DFT results

V_O with SH added, near the amorphous SiO2/amorphous InGaZnO4 interface (1.3 Å into the a-InGaZnO4 from interface 1) was studied in HISS (remark: one site in one model; shallow levels aren't counted; the passivant doesn't stay bonded at the defect; includes a wider rearrangement of the stack; a more oxidized form may be more stable), where its equilibrium charge state for E_F = E_VBM of a-InGaZnO4 equals 6 e and its q at E_F = E_CBM of amorphous InGaZnO4 equals 1 e.